Simulation summary

We ran r2SCAN+rVV10//rev-vdW-DF2 on the reaction NH* + O* → OH* + N* on Al/Cu-terminated η2-CuAl(001) (axes b < c < a) (remark: not checked against measurements) and found that its reaction energy (each species adsorbed separately) is 0.33 eV.